DFT (LDA) predicts that Ba2Pt3AgSn4 (space group P-4m2) has a volume of 24 Å³/atom.
PET-OMAD-S+D3(BJ) (machine-learned potential) predicts that Be2F3I (space group Cm, no. 8) (+1.5% [010] uniaxial strain) has a volume of 18 Å³/atom.
DFT (r2SCAN) predicts that Fe3GeO4 (space group I-42m, no. 121) (pressure: 3 GPa) (remark: not the ground state) has a volume of 13 Å³/atom.
DFT (PBEsol) gives Cd3ZnS2Te2 (space group R3m, no. 160) (ε_biax = -1% in the (0001) plane) a volume of 27 Å³/atom.
PET-OMAD-S (machine-learned potential) gives Pb3WO6 (space group Fm-3m, no. 225) (pressure: 1.5 GPa) a volume of 15 Å³/atom.
MACE-MPA-0 (machine-learned potential) predicts that NbV5 (space group P-3m1, no. 164) has a volume of 14 Å³/atom.
DFT (LDA) gives GeH2Cl2 (space group C2/m, no. 12) (remark: doubtful: it relaxed to a cell whose proportions differ from the given one's by over 8%) a volume of 19 Å³/atom.
r2SCAN+D3(BJ) predicts that HfZrTaTe6 (space group Cm, no. 8) has a volume of 29 Å³/atom.